Simulation summary

When LuS2 in P4/nmm, #129 is calculated with SevenNet-l3i5 (machine-learned potential), the ΔEf is -1.6 eV per atom.